First-principles data

Within PBEsol, In6WO12 in R-3, No. 148 (with the lattice vectors of Tl6WO12) is found to have a directionally averaged hole effective mass (harmonic mean) of 4.348 m₀.
Within r2SCAN, KMg4Bi3 in P4/mmm, No. 123 is found to have a directionally averaged hole effective mass (harmonic mean) of 0.376 m₀.
Zn5HgTe6 in P1, No. 1 was studied in AK13 (remark: doubtful), where its directionally averaged hole effective mass (harmonic mean) equals 0.405 m₀.
PbCu2O2 in I41/amd, No. 141 was studied in r2SCAN (remark: doubtful), where its directionally averaged hole effective mass (harmonic mean) equals 1.006 m₀.
Within PBEsol, KNaZn3O4 in Cm, No. 8 (biaxially strained by +1.5% in the (001) plane) (remark: doubtful) is found to have a directionally averaged hole effective mass (harmonic mean) of 1.060 m₀.
Within rSCAN, SrPdBi2O6 in R3, No. 146 is found to have a directionally averaged hole effective mass (harmonic mean) of 5.077 m₀.
Within r2SCAN, LiCu3ZrTe4 in P-43m, No. 215 is found to have a directionally averaged hole effective mass (harmonic mean) of 0.474 m₀ and a median optical excitation energy of 4.172 eV.
Sr3Hf2S7 in I4/mmm, No. 139 (with the lattice vectors of Ba3Hf2S7) was studied in r2SCAN, where its directionally averaged hole effective mass (harmonic mean) equals 0.798 m₀.
C5H5NSe3 in P-1, No. 2 was studied in r2SCAN+D3(BJ), where its directionally averaged hole effective mass (harmonic mean) equals 2.654 m₀, its Voigt–Reuss–Hill shear modulus equals 6.42 GPa, its Young's modulus E in the Hill approximation equals 16.23 GPa and its Poisson's ratio (Hill) equals 0.263.
Within LAK, La2GeBr2 in P-3m1, No. 164 ([1-100], [11-20] shear strain component = +3.38%) is found to have a directionally averaged hole effective mass (harmonic mean) of 0.943 m₀.
Within r2SCAN, In3Al3P4As2 in P3m1, No. 156 (biaxially strained by +1% in the (0001) plane) is found to have a directionally averaged hole effective mass (harmonic mean) of 0.284 m₀, a total energy per atom referenced to zero strain of 2.314 meV atom⁻¹ and an average in-plane stress (tensile positive) of 1.548 GPa.
ordered Cd0.875Mg0.125S0.75Se0.25 in P3m1, No. 156 was studied in r2SCAN, where its directionally averaged hole effective mass (harmonic mean) equals 0.490 m₀.
Within LDA, C4H10Br2CuN10 in P-1, No. 2 (pressurized to 2 GPa) (remark: doubtful) is found to have a directionally averaged hole effective mass (harmonic mean) of 4.881 m₀.
Within PBEsol, Ge2N2O in Cmc21, No. 36 ([100], [010] shear strain component = +1.12%) is found to have a directionally averaged hole effective mass (harmonic mean) of 1.468 m₀, a total energy per atom referenced to zero strain of 0.229 meV atom⁻¹ and a shear stress σs of 0.455 GPa.
ordered Rb0.5K0.5PbAs in P3m1, No. 156 was studied in PBEsol, where its directionally averaged hole effective mass (harmonic mean) equals 0.384 m₀, its Voigt–Reuss–Hill shear modulus equals 13.18 GPa, its Young's modulus E in the Hill approximation equals 33.17 GPa, its c11 equals 45.56 GPa and its c12 equals 16.25 GPa.
W2MoSe6 in P-6m2, No. 187 (pressurized to 1.5 GPa) was studied in optB88-vdW, where its directionally averaged hole effective mass (harmonic mean) equals 0.896 m₀.
Within PBEsol, ordered MgMnS1.5Se0.5 in R3m, No. 160 (with the lattice vectors of Mg2Cd2S3Se) is found to have a directionally averaged hole effective mass (harmonic mean) of 0.419 m₀ and a largest on-site spin moment of 4.337 μB.
C6Al2Cl10N2Se4 in P-1, No. 2 was studied in r2SCAN+rVV10 (remark: doubtful), where its directionally averaged hole effective mass (harmonic mean) equals 4.489 m₀.
HgAlBr4 in P-1, No. 2 was studied in TASK, where its directionally averaged hole effective mass (harmonic mean) equals 1.371 m₀.
Rb2CsNbO4 in Ama2, No. 40 was studied in vdW-DF2, where its directionally averaged hole effective mass (harmonic mean) equals 2.593 m₀.
ordered ZrNBr0.25Cl0.25I0.5 in Aem2, No. 39 was studied in r2SCAN+D3(BJ), where its directionally averaged hole effective mass (harmonic mean) equals 0.778 m₀ and its energy relative to the ordered Fmm2 structure equals -7.038 meV atom⁻¹.
Within rVV10, C12H12N2Te2 in P-1, No. 2 is found to have a directionally averaged hole effective mass (harmonic mean) of 1.099 m₀.
Within PBEsol+D3, C2H6S2 in P212121, No. 19 ([100], [010] shear strain component = +4.5%) is found to have a directionally averaged hole effective mass (harmonic mean) of 3.876 m₀.
Within PBEsol, Li2NbVS4 in P-6m2, No. 187 is found to have a directionally averaged hole effective mass (harmonic mean) of 0.826 m₀, a Voigt–Reuss–Hill shear modulus of 63.64 GPa, a Young's modulus E in the Hill approximation of 153.7 GPa, a c11 of 202.0 GPa and a c12 of 51.78 GPa.